A-type La$_{2}$O$_{3}$, Ge–Ge complex (GeLa–GeLa), net charge -2, at the O lattice position having 4 La atoms 2.37 to 2.45 Å away by DFT (r2SCAN) (remark: such values missed their lab check, which had only other elements) → initial-state La 3d BE shift vs. pristine bulk (one atom, 6.5 Å from defect center) -0.41 eV